DFT results

Calculations on a N atom occupying an O lattice site complexed with F in an interstitial position (N_O–F_i) in alpha-quartz silicon(IV) oxide (charge -1, spin 1/2, about C1 symmetry, nucleus: O with 2 Si at 1.60 to 1.63 Å, 2.74 Å from the atom with the most spin) with HSE yield an isotropic part of the ¹⁷O hyperfine tensor of -0.12 MHz, an axial component of the ¹⁷O hyperfine tensor, (A∥ − A_iso)/2 of -1.50 MHz, a ¹⁷O nuclear quadrupole coupling e²Qq/h of -5.27 MHz, a η_EFG of 0.20, a spin density integrated over the atom's Voronoi cell of 0.007 electrons and a Np↑ − Np↓ in the atom's PAW sphere of 0.006 electrons.

Calculations on Ru on Zn's site in wurtzite ZnO (space group P63mc) (charge +3, spin 1/2, about Cs symmetry, nucleus: O with 1 Ru at 1.77 Å and 2 Zn at 2.17 Å, 1.77 Å from the atom with the most spin) with DD-PBE0 on HSE06 geometries yield an isotropic part of the ¹⁷O hyperfine tensor of -12.2 MHz, an axial component of the ¹⁷O hyperfine tensor, (A∥ − A_iso)/2 of -27.7 MHz and a spin density integrated over the atom's Voronoi cell of 0.153 electrons.

With r2SCAN on HSE06 geometries, we obtain for As on Al's site in alpha-Al2O3 (space group R-3c) (charge -1, spin 1/2, about C3 symmetry, nucleus: O with 3 Al at 1.79 to 1.89 Å, 2.59 Å from the atom with the most spin, mean of 3 alike) (remark: in a test radical the isotropic part was over 25% off the all-electron value) an isotropic part of the ¹⁷O hyperfine tensor of -31.6 MHz and an axial component of the ¹⁷O hyperfine tensor, (A∥ − A_iso)/2 of -6.23 MHz.

Calculations on a Cu atom occupying a Hf lattice site (CuHf) in baddeleyite-type hafnium dioxide (charge +1, spin 1, about C1 symmetry, nucleus: O with 3 Hf at 2.03 to 2.17 Å, 2.82 Å from the atom with the most spin) with DD-PBE0 on HSE06 geometries (remark: a lower, rearranged state exists; the ground state is unsure) yield an isotropic part of the ¹⁷O hyperfine tensor of -2.48 MHz, an axial component of the ¹⁷O hyperfine tensor, (A∥ − A_iso)/2 of -2.65 MHz, a ¹⁷O nuclear quadrupole coupling e²Qq/h of 1.72 MHz and a spin density integrated over the atom's Voronoi cell of 0.028 electrons.

Calculations on a Fe atom occupying a Zr lattice site (FeZr) in monoclinic zirconium oxide (charge +2, spin 3, about C1 symmetry, nucleus: O with 1 Fe at 1.80 Å and 2 Zr at 2.18 to 2.21 Å, 1.8 Å from the atom with the most spin) with PBEsol on HSE06 geometries (remark: not a gapped ground state in this method) yield an isotropic part of the ¹⁷O hyperfine tensor of -3.26 MHz, an axial component of the ¹⁷O hyperfine tensor, (A∥ − A_iso)/2 of -3.69 MHz, a ¹⁷O nuclear quadrupole coupling e²Qq/h of -3.25 MHz and a spin density integrated over the atom's Voronoi cell of 0.236 electrons.

With r2SCAN on HSE06 geometries, we obtain for a Cu atom occupying a Ga lattice site (CuGa) in monoclinic gallia (charge +1, spin 3/2, on the Ga site with 6 O at a mean 2.00 Å, about Cs symmetry, nucleus: O with 2 Ga at 1.84 to 1.94 Å and 1 Cu at 1.95 Å, 1.95 Å from the atom with the most spin, mean of 2 alike) (remark: in a test radical the isotropic part was over 25% off the all-electron value) an isotropic part of the ¹⁷O hyperfine tensor of -22.9 MHz and an axial component of the ¹⁷O hyperfine tensor, (A∥ − A_iso)/2 of -9.53 MHz.

Calculations on a Sn atom occupying a Ga lattice site complexed with a native O interstitial (Sn_Ga–O_i) in indium gallium zinc oxide (space group P2/m, #10) (Ga and Zn ordered in rows, charge 0, spin 1/2, about C1 symmetry, nucleus: O with 1 Ga at 1.96 Å and 3 In at 2.14 to 2.32 Å, 2.38 Å from the atom with the most spin) with DD-PBE0 on HSE06 geometries (remark: this charge is never the stable one) yield an isotropic part of the ¹⁷O hyperfine tensor of -30.9 MHz, an axial component of the ¹⁷O hyperfine tensor, (A∥ − A_iso)/2 of -15.6 MHz, a ¹⁷O nuclear quadrupole coupling e²Qq/h of -1.47 MHz and a spin density integrated over the atom's Voronoi cell of 0.089 electrons.

Calculations on a missing O atom (VO) in hafnon (hafnium(IV) silicate) (charge -1, spin 1/2, about Cs symmetry, nucleus: O with 1 Si at 1.69 Å and 2 Hf at 2.09 to 2.23 Å, 3.94 Å from the atom with the most spin, mean of 2 alike) with DD-PBE0 on HSE06 geometries (remark: this charge is never the stable one) yield an isotropic part of the ¹⁷O hyperfine tensor of -11.3 MHz, an axial component of the ¹⁷O hyperfine tensor, (A∥ − A_iso)/2 of -1.56 MHz and a spin density integrated over the atom's Voronoi cell of 0.011 electrons.